Computed values

[PBE] VTaTiSi6 (space group P2, No. 3), -2% equibiaxial strain in (001): DOS within ~0.2 eV of EF = 0.282 states/eV per atom, E(ε) − E(0) = 15.49 meV atom⁻¹, average in-plane stress (tensile positive) = -9.293 GPa
[revPBE+D3(BJ)] Sn2S2SeTe (space group P3m1), +1.5% biaxial strain in the (0001) plane: DOS within ~0.2 eV of EF = 0.235 states/eV per atom
[PW91] fcc niobium metal: DOS within ~0.2 eV of EF = 1.543 states/eV per atom, avg. Fermi velocity vF = 4.866 10⁵ m/s
[r2SCAN] B2NAs (space group P3m1, No. 156), keeping the B2NP lattice: DOS within ~0.2 eV of EF = 0.039 states/eV per atom
[PBEsol] AlInPt (space group F-43m, No. 216), +3.6% equibiaxial strain in (001): DOS within ~0.2 eV of EF = 0.394 states/eV per atom, avg. Fermi velocity vF = 10.46 10⁵ m/s, E(ε) − E(0) = 21.58 meV atom⁻¹, average in-plane stress (tensile positive) = 5.136 GPa
[PW91] InAuCs2Br6 (space group Fm-3m, No. 225), at p = 1.5 GPa: DOS within ~0.2 eV of EF = 0.163 states/eV per atom
[LAK] NiPdSi2 (space group Pmn21, No. 31): DOS within ~0.2 eV of EF = 0.286 states/eV per atom
[PBE] Cr3HfN4 (space group Cmmm, No. 65), keeping the HfTi3N4 lattice: DOS within ~0.2 eV of EF = 0.269 states/eV per atom, spin polarisation in the vicinity of the Fermi level = 14.13 %, maximum local spin moment = 2.703 Bohr magnetons
[PBEsol] Ag3BO3 (space group R32), +2.4% uniaxial strain along [0001], other dimensions held (remark: doubtful: the average over energy may be far from the value at the Fermi level itself, and can even change the other way): DOS within ~0.2 eV of EF = 0.247 states/eV per atom
[PW91] AlMg (space group R-3m, No. 166): DOS within ~0.2 eV of EF = 0.415 states/eV per atom
[AM05] cubic Laves phase lanthanum dialuminide (space group Fd-3m, No. 227): DOS within ~0.2 eV of EF = 0.638 states/eV per atom
[PBE] hexagonal close-packed ruthenium metal, +2.25% (10-10) biaxial strain, out-of-plane dimension fixed: DOS within ~0.2 eV of EF = 0.908 states/eV per atom, avg. Fermi velocity vF = 5.923 10⁵ m/s, E(ε) − E(0) = 30.84 meV atom⁻¹, average in-plane stress (tensile positive) = 15.31 GPa